Simulation summary

Crystal	Space group	Method	Bulk modulus [GPa]
Ga4PAsSb2	Pmm2	DFT (PBEsol)	62